Simulation summary

the reaction SiH(CH3)3* → SiH(CH3)2* + CH3* on Ru(0001) precovered with 11.8 Si per nm² (1.02 nm² cell) was studied in harmonic transition-state theory on rev-vdW-DF2 (remark: this method missed its lab check on clean surfaces' barriers; the barrier may be too high, as the path starts above the reactants' lowest state; counts from the reactant's rearranged layer; the top may be too high, as its layer is in a higher form than the reactant's; may be too fast, as any rise to the separated fragments isn't counted), where its log10 of the reaction probability per collision from the gas (300 °C) equals -11.4.

Within harmonic transition-state theory on r2SCAN+rVV10//rev-vdW-DF2, MoF₆(ads) → MoF₅(ads) + F(ads) on Mo(110) at a F precoverage of 10.7 nm⁻² (surface cell area 1.12 nm²) (remark: the same calculation in rev-vdW-DF2 missed its lab check on clean surfaces' barriers; the layer has a lower arrangement that the search missed; the layer rearranges into a higher form than its reference, and a lower one may exist; any barrier to entering the layer is left out; DFT didn't follow the whole path; may be too fast, as any rise to the separated fragments isn't counted) is found to have a log10 of the reaction probability per collision from the gas (300 °C, if the layer doesn't block it) of 0.0.